{"formula": "titanium cobalt silicide TiCoSi", "sg": "Pnma", "xc": "r2SCAN meta-GGA", "remark": "doubtful: two programs disagree under PBEsol", "optical constant k at λ = 589 nm": 3.341}
{"formula": "lead sulfide", "sg": "Cmcm", "case": "at 4 gigapascals", "xc": "HSE06 hybrid DFT", "remark": "doubtful", "optical constant k at λ = 589 nm": 0.381}
{"formula": "Sb4Se2S3", "sg": "C2/c", "xc": "r2SCAN+D3(BJ)", "remark": "doubtful", "optical constant k at λ = 589 nm": 1.170}
{"formula": "InGa3PSb3", "sg": "Amm2", "case": "+3% biaxial strain in the (100) plane, other dimensions held", "xc": "DFT (PBEsol)", "remark": "doubtful", "optical constant k at λ = 589 nm": 1.696}